## Na2MgGeTe4 (space group I-4)
r2SCAN results
remark: doubtful: it relaxed to a cell whose proportions differ from the given one's by over 8%
lowest q = 0 optical phonon frequency ν_opt (minus sign if imaginary): 33.87 cm^-1
⟨ε_∞⟩: 5.572
n_∞ (orientational average): 2.361